bilayer of α-In2Se3 (fourfold side down) on α-In2Se3 (fourfold side up) in AcBbA CbBaC stacking, stacking sequence read from the bottom up, capital letters denote anions by r2SCAN+rVV10 (remark: not checked against measurements) → calculated Eg 0.92 eV
4H-SiC, Ga_Si-F_C, 4H polytype, charge 0, Cs symmetry, atom: the defect's F, with 1 Si and 1 Ga as neighbours by DFT-r2SCAN → largest eigenvalue of the on-site force-constant matrix (all other atoms held fixed) 24.1 eV/Å², intermediate principal value of the onsite force-constant tensor Φii (all other atoms clamped) 5.62 eV/Å², smallest eigenvalue of the on-site force-constant matrix with all other atoms held fixed 3.41 eV/Å²
clean platinum (111) surface, reaction aniline → NHPh* + H* (by N-H scission), slab cell with a surface area of 1.07 nm² by RPBE//r2SCAN+rVV10 (remark: not checked against measurements; its electronic state is in doubt) → reaction energy from the separated reactants to the adsorbed products 0.66 eV
bare W(110) versus amorphous SiO2 with 4.1 OH per nm², initial uptake of triethylaluminium after the inhibitor (dimethylamino)trimethylsilane (100 Pa; a layer with a one-molecule gap in each cell wherever it stays), precursor at 10 Pa by transition-state theory on rev-vdW-DF2//r2SCAN+rVV10 (no better than guessing on published processes) (remark: this method missed its lab check on sticking probabilities; first steps on ideal surfaces, not a film's selectivity; one patch of a glass that a learned potential made; the slab has a lower form; this approach missed its lab check on selectivity; uptake on SiO2 may be too high; uptake on W(110) may be too high) → log10 of the uptake rate ratio of W(110) to SiO2 at 150 °C 4.0, log10 of the uptake rate ratio of W(110) to SiO2 at 250 °C 4.5
MoNBr3 adsorbed on the Mo/N-terminated (001) surface of β-Mo2N by rev-vdW-DF2 (remark: this method missed its lab check) → formation energy relative to Mo(s), HBr(g), NH3(g) and H2(g) -5.42 eV
gaseous TiMeCl⁺, doublet, cation of: chloro(methyl)titanium by ωB97X-D3(BJ) → r(Ti-C) 1.995 Å, r(Ti-Cl) 2.144 Å, angle subtended at Ti by C and Cl 117 degrees
Rh, He_i diffusion, path: the lowest for long-range travel by RPBE → barrier height for migration 0.15 eV
clean (0001) surface of β-Si3N4, Al atom (bonded to 3 C, and to N of the surface) of intact adsorbed AlMe3, surface coverage 0.67 nm⁻² by r2SCAN+rVV10 (remark: the surface is metastable, as it has a lower form; at best metastable, as a reacted form is lower) → length of the shortest aluminum–carbon bond 1.92 Å, longest Al–C bond length 2.19 Å, bond length between adsorbate Al and surface N 1.87 Å, Δz above the uppermost heavy atom of the adsorbate-free surface 1.7 Å
gas-phase ion-pair formation e⁻ + MoCpH → MoCp⁺ + H⁻ + e⁻ by ωB97M-V//ωB97X-D3(BJ) (remark: not checked against measurements; a ground state's spin is unsure) → thermochemical threshold Eth(0 K) 8.10 eV
GaN, Pt_i, net spin moment: 0 μB for charge +4, 1 μB for charge +3 by DFT-HSE06 (remark: one charge is never the lowest (negative U); such values missed their lab check) → energy released on relaxing charge state +4 from the equilibrium geometry of charge state +3 to its own 0.93 eV, HR factor, q = +4, starting at the q = +3 geometry 23, accepting-mode phonon energy ħΩ for charge state +4, along the +4/+3 configuration coordinate 37 meV, energy released on relaxing charge state +3 from the equilibrium geometry of charge state +4 to its own 0.97 eV, HR factor, q = +3, starting at the q = +4 geometry 25, accepting-mode phonon energy ħΩ for charge state +3, along the +4/+3 configuration coordinate 35 meV
the reaction Ta(N(CH3)2)4(NH)* → Ta(N(CH3)2)4* + NH* on N-terminated ε-TaN(10-11) by rev-vdW-DF2 (remark: this method missed its lab check; no saddle was found on the path) → maximum energy along the proposed reaction path, relative to the adsorbed reactant 0.47 eV
bare a-InGaZnO4, Cl atom (in ClMoO2; bonded to Mo) of reacted MoO2Cl2 (split into ClMoO2 (on Ga and O) and Cl (on Zn)), surface coverage 0.86 nm⁻² by r2SCAN+rVV10 (remark: one small patch, and a learned potential made the glass; other products may be lower) → bonded Cl–Mo distance 2.23 Å, Δz above the uppermost heavy atom of the adsorbate-free surface -0.1 Å
amorphous SiO2 with 4.1 OH per nm², reaction [C2H3O2]* + RuCp2 → C5H5* + [C2H3O2]Ru(C5H5) (RuCp2 = bis(cyclopentadienyl)ruthenium) at a full inhibitor layer of acetic acid (bound by AcOH + OH* → C2H3O2* + H2O; 3.4 per nm²), less one molecule per cell,, 1.45 nm² cell, gas at 10 Pa by transition-state theory on optB88-vdW//r2SCAN+rVV10 (remark: not checked against measurements; from a constrained structure, not a true saddle; one patch of a glass that a learned potential made; the slab has a lower form; with estimated vibrations) → log10 of the net turnover frequency in s⁻¹ at 150 °C, neglecting competing reactions -24.8, log10 of the net turnover frequency in s⁻¹ at 250 °C, neglecting competing reactions -20.3, log10 of the net turnover frequency in s⁻¹ at 350 °C, neglecting competing reactions -16.8
isolated W adatom on W(110) with in-surface Si at a concentration of 1/4 ML by transition-state theory on RPBE with r2SCAN+rVV10's prefactor (remark: not checked against measurements; the added element's arrangement is assumed; the prefactor is assumed, and may be tenfold off) → per-path rate constant for adatom exchange with a surface atom at 25 °C 11000 s⁻¹, per-path rate constant for adatom exchange with a surface atom at 100 °C 580000 s⁻¹, per-path rate constant for adatom exchange with a surface atom at 250 °C 5.1e+07 s⁻¹, per-path rate constant for adatom exchange with a surface atom at 400 °C 6.1e+08 s⁻¹
TiClI → TiI + Cl (gas phase) by B2GP-PLYP-D3(BJ)//ωB97X-D3(BJ) (remark: not checked against measurements) → BDE at 0 K 5.05 eV
P42/nmc Hf0.5Zr0.5O2 containing 3.12 cation% Ge and non-compensating O vacancies on 3.12% of the O sublattice, zero pressure, one Zr16Hf15GeO62 SQS by DFT (LDA) (remark: the same calculation in r2SCAN+rVV10 missed its lab check) → energy referenced to the polar Pca21 structure 9.6 meV per formula unit
P_S in free-standing monolayer 1T-PtS2 by rev-vdW-DF2 (remark: a lower bound, as the guest's own compounds aren't counted; not checked against measurements) → ΔHf of the neutral defect, Pt-rich, P referenced to black P 0.57 eV, ΔHf of the neutral defect, S-rich, P referenced to black P 1.07 eV
elementary step HCN* → CN* + H* at the N/Ti-terminated (100) surface of TiN by r2SCAN+rVV10//rev-vdW-DF2 (remark: the same calculation in rev-vdW-DF2 missed its lab check) → barrier height from the adsorbed reactant to the transition state 0.88 eV, Ea,app (from the gas-phase reactant) -0.03 eV
Ta2V3Si (space group P63/mmc, No. 194), at the r2SCAN equilibrium geometry by PBEsol + Boltzmann transport with a constant mean free path (remark: not checked against measurements) → relative resistivity change in a transverse magnetic field (orbital effect, averaged over three axes, B times mean free path of 100 T nm) 3.0 %, relative resistivity change in a transverse magnetic field (orbital effect, averaged over three axes, B times mean free path of 1000 T nm) 57 %, ordinary (orbital) longitudinal magnetoresistance averaged over three axes at a field–mean-free-path product of 100 T nm 1.1 %, ordinary (orbital) longitudinal magnetoresistance averaged over three axes at a field–mean-free-path product of 1000 T nm 19 %
SiMe3Cl adsorbed on bare Cu2O(111), coverage 0.81 per nm², intact by ωB97M-V//r2SCAN+rVV10 (remark: not checked against measurements; at best metastable, as a reacted form is lower in r2SCAN+rVV10) → ΔE_ads (negative means binding) -1.17 eV
the gas-phase reaction AlMe2Cl(py) → AlMe2Cl + pyridine, py: pyridine by PBE0-D3(BJ) (remark: this method missed its lab check) → ΔH_diss(298 K) of the bond 126.9 kJ mol⁻¹, reaction entropy change at 298 K, 1 bar 170 J/(mol K)
amorphous SrTiO3, reaction Ti-O + H2O → Ti-OH + H-O of one molecule with one Ti-O bond, at one 1.83 Å bond picked as typical, with the attacked Ti bonded to 5 O, and the leaving O to 2 Ti and 2 Sr at angles of 90°, 94° and 129° to the bond, in the product by r2SCAN+rVV10 (remark: a learned potential made the glass; other bonds change too; the attacked bond doesn't fully break) → internuclear distance r between the attacked titanium and the leaving oxygen 2.10 Å, distance between the attacked Ti and the O of the molecule 2.00 Å, internuclear distance r from the transferred H to the O of the attacking molecule 3.71 Å, distance d(O–H) between the leaving and transferred atoms 1.03 Å
amorphous multicomponent oxide with In, Ga and Zn cations in a mole ratio of 1:3:6, Zn atom (bonded to 4 O; 2.71 Å from the defect) at interstitial H (charge -1; as a hydroxyl; nearest metals Ga at 2.3 Å, Zn at 2.4 Å, Zn at 2.7 Å, Zn at 2.8 Å and In at 3.0 Å) by DFT-r2SCAN (remark: such values missed their lab check; a learned potential made the glass; metals trap two of the electrons, and in HSE06 such forms are almost never as stable as charge +1) → electric quadrupole interaction constant C_Q(⁶⁷Zn) 26.7 MHz, electric-field-gradient (EFG) asymmetry η 0.77
fluorinated wurtzite ZnO(10-10), with 11.9 F per nm², band of the antisymmetric Zn-F stretch of F bonded to two Zn (mixed with the skeletal bend at Zn bonded to two F and two O; skeletal bend at Zn bonded to four F and O; the higher in wavenumber of 2 such; 8 modes per cell), A_cell = 1.3 nm² by r2SCAN+rVV10 (remark: such values missed their lab check in r2SCAN+rVV10) → lowest harmonic normal-mode frequency within the band 400 cm-1, ν̃_harm of the band's highest-wavenumber component 489 cm-1